{"compound": "third intermediate in the aqueous cleavage of the Si-O bond of SiF-O at a corner of the prism Si6O9, on the edge between its two triangles, whose other corners bear H (a cluster model of SiO2) by water", "system": "3 further explicit waters, in pure water, associative path; at this point: adduct", "method": "B3LYP-D4/C-PCM", "r(Si–O_leaving) [angstrom]": 2.006}
{"compound": "first reaction intermediate formed when the HF2⁻ ion cleaves the Si-O bond of Si(OSiH3)(OH)2-OSiH3 (a model cluster for SiO2) in aqueous solution", "system": "4 further explicit waters, etchant at 1 mol/L, associative path; at this point: adduct", "method": "B3LYP-D4/C-PCM", "r(Si–O_leaving) [angstrom]": 1.733, "internuclear separation R(Si–F) of the new bond [angstrom]": 1.795, "angle between the newly bound group and the leaving group at the reaction center [deg]": 178}
{"compound": "the transition state of the gas-phase ligand exchange Rh(acac)(cod) + SiH(CH3)3 → RhH(cod) + Si(CH3)3(OC(CH3)(CHC(CH3)(O)))", "system": "singlet path; acac: acetylacetonate, cod: 1,5-cyclooctadiene", "method": "ωB97X-D3(BJ)", "incipient Si–O bond distance [angstrom]": 2.12, "forming-bond Si-O Mayer BO": 0.42}
{"compound": "SiO2 cluster model SiF3-OSi(OH)3 in the intermediate state of its Si–O bond-breaking reaction with OH⁻ in water", "system": "no further explicit waters, etchant at 1 mol/L, associative path; at this point: adduct", "method": "B3LYP-D4/C-PCM", "r(Si–O_leaving) [angstrom]": 1.661}
{"compound": "Si(OSiH3)F2-OSiH3 (SiO2 cluster model) + H2O at TS1 of aqueous Si-O bond cleavage", "system": "2 further explicit waters, in pure water, associative path; at this point: Si-O forms", "method": "B3LYP-D4/C-PCM", "r(Si–O_leaving) [angstrom]": 1.620, "imag. freq. (abs. value) [cm-1]": 160, "Si···O distance for the bond being formed [angstrom]": 2.287, "angle θ between the incipient bond and the bond to the leaving group (LG) [deg]": 82}
{"compound": "the first intermediate in the aqueous cleavage of the Si-O bond of Si(OH)3-OB(OH)2 (a cluster model of borosilicate glass) by H3PO4 with H3O⁺", "system": "3 further explicit waters, etchant at 1 mol/L, its parts already together, associative path; at this point: adduct", "method": "B3LYP-D4/C-PCM", "r(Si–O_leaving) [angstrom]": 1.732}
{"compound": "fourth transition state in the aqueous cleavage of the Si-O bond of SiF3-OGa(OH)2(H2O) (a cluster model of a silicate of Ga) by HF", "system": "3 further explicit waters, etchant at 1 mol/L, associative path; at this point: H transfer", "method": "B3LYP-D4/C-PCM", "r(Si–O_leaving) [angstrom]": 1.844, "imag. freq. (abs. value) [cm-1]": 580}
{"compound": "second saddle point along the aqueous acid-hydrolysis pathway for Si-O bond scission in Si(OH)2F-OSi(OH)3 by H3O⁺ (SiO2 cluster model)", "system": "4 further explicit waters, etchant at 1 mol/L, associative path; at this point: H transfer", "method": "B3LYP-D4/C-PCM", "r(Si–O_leaving) [angstrom]": 1.704, "imag. freq. (abs. value) [cm-1]": 169}